Calculated properties

H-terminated Si(100)-(2×1) (one H per dimer atom), etch step (*Si)2(*SiH)Si• + Cl2(g) → (*Si)2(*SiH)SiCl + Cl(g) (the dangling bond taking Cl from Cl2), 1.18 nm² surface cell by r2SCAN+rVV10 -> Si-Cl distance at the transition state (a bond that the reaction forms) 3.01 Å, TS bond distance of the Cl–Cl bond cleaved in the reaction 2.17 Å, transition-state imaginary frequency ν‡ (lower limit) 246 cm^-1